Relaxed structures from a DFT study of the reaction N-SiH(NH2)(NMe2)* + NH3 → N-SiH(NH2)2* + HNMe2 (co-reactant's ligand exchange; following N-H* + SiH(NMe2)3 → N-SiH(NMe2)2* + HNMe2 and then N-SiH(NMe2)2* + NH3 → N-SiH(NH2)(NMe2)* + HNMe2; the grafted Si is bonded to one NH of the surface) on β-Si3N4(0001) with 6.0 NH2 and 6.0 NH per nm²

They can include metastable forms, forms that only their symmetry keeps from distorting, and reference structures, such as a clean host or a free molecule. Many lattices were held, and may come from another functional. Learned potentials proposed many of the starting structures, and made any amorphous part.

A slab (49 H, 71 N and 46 Si atoms), relaxed in r2SCAN+rVV10 with the first 60 atoms held:
166
Lattice="13.1581 0 0 -6.5791 11.3953 0 0 0 27.5" pbc="T T F"
H 10.907 0.976 6
H 6.859 1.361 6
H 1.971 1.461 6
H 4.328 4.775 6
H 0.28 5.159 6
H 8.55 5.26 6
H -2.251 8.573 6
H 6.859 8.958 6
H 1.971 9.058 6
H 4.546 1.866 6.36
H -0.657 2.727 6.36
H 9.268 3.005 6.359
H -2.033 5.664 6.36
H 5.922 6.525 6.36
H 2.69 6.803 6.359
H 4.546 9.463 6.36
H -0.657 10.323 6.36
H -3.89 10.602 6.359
N 8.772 0 7.197
Si 10.487 0.212 7.197
Si 7.731 1.378 7.197
Si 1.52 2.207 7.197
N -0.203 2.392 7.197
N 4.609 2.426 7.197
N 8.752 2.779 7.197
N 2.193 3.798 7.197
Si 3.908 4.011 7.197
Si 1.152 5.177 7.197
Si 8.099 6.006 7.197
N -1.97 6.225 7.197
N 6.376 6.19 7.197
N 2.173 6.577 7.197
N -4.386 7.597 7.197
Si -2.672 7.809 7.197
Si 7.731 8.975 7.197
Si 1.52 9.804 7.197
N -0.203 9.989 7.197
N 4.609 10.023 7.197
N -4.406 10.375 7.197
N 4.386 0 8.649
N 10.985 1.02 8.649
N 1.97 1.372 8.649
N 6.782 1.406 8.649
Si 5.059 1.591 8.649
Si -1.152 2.42 8.649
Si 9.251 3.586 8.649
N -2.193 3.798 8.649
N 4.406 4.818 8.649
N 0.203 5.205 8.649
N 8.549 5.171 8.649
Si -1.52 5.39 8.649
Si 5.427 6.218 8.649
Si 2.672 7.384 8.649
N 4.386 7.597 8.649
N -2.173 8.617 8.649
N 1.97 8.969 8.649
N 6.782 9.003 8.649
Si 5.059 9.188 8.649
Si -1.152 10.017 8.649
Si -3.908 11.183 8.649
Si 10.492 0.201 10.101
Si 7.738 1.389 10.103
Si 1.505 2.208 10.102
N -0.219 2.393 10.094
N 4.619 2.413 10.096
N 8.759 2.792 10.094
N 2.193 3.798 10.133
Si 3.914 3.998 10.101
Si 1.158 5.188 10.101
Si 8.086 6.006 10.102
N -1.963 6.212 10.094
N 6.361 6.191 10.094
N 2.182 6.588 10.092
N -4.386 7.597 10.132
Si -2.665 7.798 10.102
Si 7.739 8.987 10.102
Si 1.505 9.804 10.101
N -0.22 9.988 10.093
N 4.618 10.01 10.094
N -4.399 10.389 10.095
N 2.193 11.393 10.131
Si 2.671 7.399 11.55
N 4.385 0.003 11.647
N 10.991 1.003 11.553
N 1.951 1.375 11.556
N 6.798 1.418 11.557
Si 5.081 1.588 11.559
Si -1.164 2.409 11.556
Si 9.241 3.599 11.559
N 10.961 3.797 11.648
N 4.412 4.803 11.555
N 0.213 5.22 11.555
N 8.529 5.174 11.557
Si -1.509 5.384 11.555
Si 5.419 6.208 11.555
N 4.388 7.599 11.649
N -2.169 8.601 11.556
N 1.948 8.968 11.555
N 6.796 9.017 11.556
Si 5.077 9.187 11.554
Si -1.164 10.008 11.553
Si -3.911 11.199 11.556
N -0.155 2.427 12.934
N 4.572 2.456 12.941
N 8.743 2.726 12.942
N -2.023 6.249 12.935
N 6.42 6.22 12.94
N 2.195 6.504 12.93
N -0.159 10.024 12.931
N 4.565 10.056 12.935
N -4.403 10.322 12.939
Si 10.476 0.235 13.019
Si 7.719 1.36 13.032
Si 1.537 2.207 13.018
Si 3.899 4.022 13.014
Si 1.143 5.153 13.015
Si 8.116 6.007 13.02
Si -2.683 7.824 13.017
Si 7.724 8.961 13.02
Si 1.534 9.814 13.015
N 2.196 3.795 13.179
N -4.388 7.598 13.185
N 2.196 11.393 13.178
H 4.165 1.822 13.63
H 9.5 2.678 13.627
H -0.496 3.102 13.621
H -2.444 5.616 13.617
H 2.981 6.402 13.577
H 6.086 6.907 13.617
H 4.181 9.417 13.629
H -3.644 10.276 13.621
H -0.497 10.709 13.608
H 1.82 7.914 14.25
N 10.913 1.154 14.412
N 6.737 1.261 14.435
N 2.096 1.376 14.427
N 4.332 4.934 14.429
N 0.145 5.104 14.423
N 8.676 5.175 14.426
N -2.226 8.725 14.422
N 1.997 8.91 14.403
N 6.718 8.893 14.427
H 11.894 1.361 14.54
H 5.32 5.124 14.544
H -0.526 5.855 14.522
H -1.239 8.929 14.519
H 1.784 0.422 14.551
H 8.373 4.22 14.561
H 6.07 9.657 14.571
H 6.072 1.984 14.658
H 7.12 0.786 15.244
H 10.491 0.813 15.267
H 1.999 1.909 15.282
H 3.938 4.541 15.276
H 0.664 4.973 15.283
H 8.622 5.709 15.283
H -2.618 8.37 15.286
H 7.219 8.675 15.279
Si 2.341 9.328 16.012
H 3.506 10.255 16.113
H 3.208 7.145 16.287
N 2.616 7.806 16.776
N 1.098 10.244 16.774
H 0.176 9.843 16.888
H 1.328 10.827 17.565
H 2.824 7.784 17.764
